{"compound": "amorphous Ga-Zn oxide (Ga:Zn = 1:2)", "system": "Ga atom (neighbours O at 1.83, 1.86, 2.00 and 2.19 Å; H at 1.67 Å; nearest metal Ga at 2.96 Å; 1.67 Å from the defect) at an O vacancy holding one H (charge 0; as H on metal; the missing O was bonded to 2 Ga and 1 Zn; nearest metals Zn at 1.7 Å, Ga at 2.1 Å, Ga at 2.1 Å, Ga at 3.4 Å and Zn at 3.4 Å)", "method": "r2SCAN", "remark": "not checked against measurements; a learned potential made the glass; it may ionize in a larger cell; this method's Ga and In couplings were 30 to 70% too small in two measured radicals; the isotropic part lacks core polarization; this form is never the stable one in HSE06", "isotropic ⁶⁹Ga hyperfine coupling [MHz]": 379, "principal ⁶⁹Ga hyperfine value (smallest in size) [MHz]": 360, "principal ⁶⁹Ga hyperfine value (middle in size) [MHz]": 361, "principal ⁶⁹Ga hyperfine value (largest in size) [MHz]": 417}